Computed values

[DFT (PBEsol)] orthorhombic scandium aluminate (space group Pbcn, orthorhombic): shear modulus = 61 GPa, Young's modulus = 159 GPa [measured: ScAlO3 (perovskite, Pnma): shear modulus = 140 GPa (isotropic aggregate)]